Calculated properties

Q: What does DFT (r2SCAN) give for Sc12Co6Pd (Im-3)?
A: The magnetisation is 0.010 T and the spin polarisation at Fermi level is 47 %.